Computed values

[PBE0@PBE] orthorhombic HfSiO4(010) surface (Cmmm), slab thickness = 13.1 Å: computed smallest direct gap = 4.260 eV
[r2SCAN meta-GGA] CuPt-type In0.5Ga0.5P(11-20) surface, slab thickness = 4.0 Å: computed smallest direct gap = 2.355 eV; vs experiment: bulk In0.5Ga0.5P (CuPt-ordered, R3m): band gap 1.8 eV (298 K, approximate, spontaneously ordered sample)